DFT results

formula & symmetry & method & bulk modulus [GPa] \\
\hline
tetragonal Bi2 Pd9 Sb1 & No. 123 & r²SCAN & 144 \\
orthorhombic Ga1 In1 Si2 Sr3 & No. 44 & r²SCAN & 45 \\
orthorhombic In1 La3 Te6 & No. 36 & r²SCAN+rVV10 & 39 \\
rhombohedral Sb8 Sn3 & No. 166 & r²SCAN+rVV10 & 42 \\